Computed values

With one-shot HSE06 on r2SCAN+rVV10 orbitals and geometries, we obtain for a free-standing (100) film of 6 cation layers cut from non-polar orthorhombic (Pbcn) HfO2 (indexed on a 4.9 × 5.7 × 5.2 Å cell, at -1.5% biaxial strain, bare) (remark: not checked against measurements; it may have no barrier to the lower form; only metastable) a surface energy (mean of both faces, relative to the equally strained crystal) of 2.1 J/m² and an energy relative to the bulk monoclinic (P21/c) phase without strain of 705.7 meV per cation.